1. a free-standing (010) film of 5 cation layers cut from polar orthorhombic (Pmn21) HfO2, indexed on a 3.4 × 5.1 × 3.8 Å cell, bare: r2SCAN+rVV10 (remark: not checked against measurements) interplanar spacing of cation planes 1 and 2, indexed from the surface with the higher vacuum energy level 2.461 Å, interplanar spacing of cation planes 2 and 3, indexed from the surface with the higher vacuum energy level 2.706 Å, interplanar spacing of cation planes 3 and 4, indexed from the surface with the higher vacuum energy level 2.443 Å, interplanar spacing of cation planes 4 and 5, indexed from the surface with the higher vacuum energy level 2.849 Å
2. m-ZrO2 (001) slab in vacuum (P21/c, 6 cation layers), O → 2 F substitution, 1 per 27 Å² on each side: r2SCAN+rVV10 (remark: not checked against measurements) cation-plane spacing d(1–2), numbered from the outermost plane, mean of top and bottom 2.608 Å, cation-plane spacing d(2–3), numbered from the outermost plane, mean of top and bottom 2.623 Å, cation-plane spacing d(3–4), numbered from the outermost plane, mean of top and bottom 2.620 Å
3. m-Hf0.5Zr0.5O2 (100) slab in vacuum (P21/c, 6 cation layers), Hf/Zr in alternate layers, double-sided adsorption, 2 HCl per side, cell area 27 Å²: r2SCAN+rVV10 (remark: not checked against measurements) cation-plane spacing d(1–2), numbered from the outermost plane, mean of top and bottom 2.239 Å, cation-plane spacing d(2–3), numbered from the outermost plane, mean of top and bottom 2.789 Å, cation-plane spacing d(3–4), numbered from the outermost plane, mean of top and bottom 2.250 Å